{"formula": "WCrNi", "sg": "No. 74", "case": "+2% isotropic strain within the (010) plane", "xc": "optPBE-vdW", "density of states within about 0.2 eV of the Fermi level [states/eV per atom]": 1.207, "energy relative to the unstrained cell [meV/atom]": 11.41, "mean in-plane stress, positive in tension [GPa]": 6.946}
{"formula": "Hf₃ScGe₄Sb₄", "sg": "No. 25", "xc": "PET-OMat-S (machine-learned potential)", "energy relative to the I4mm order [meV/atom]": 1.312}